{"compound": "HCOOH(ads) → COOH(ads) + H(ads) on Mo(110) at a Cl precoverage of 5.3 nm⁻²", "system": "surface cell area 1.12 nm²", "method": "optB88-vdW//rev-vdW-DF2", "remark": "the same calculation in rev-vdW-DF2 missed its lab check on clean surfaces' barriers; the layer rearranges into a higher form than its reference, and a lower one may exist; the barrier may be too high, as the path starts above the reactants' lowest state", "forward activation barrier from the adsorbed reactant [eV]": 0.42}
{"compound": "wurtzite BeO", "system": "In(Be) center, in the q = +1 charge state", "method": "HSE06", "remark": "from a small supercell, whose images affect the defect strongly", "distance between In and its 3 nearest O neighbours [angstrom]": 1.95, "longitudinal force constant ΦL(In–O) for the 3 O atoms nearest to In [eV/Å²]": 20.1, "distance between In and its 4th closest O neighbour [angstrom]": 1.96, "k_stretch(In–O) for the 4th nearest O [eV/Å²]": 18.3}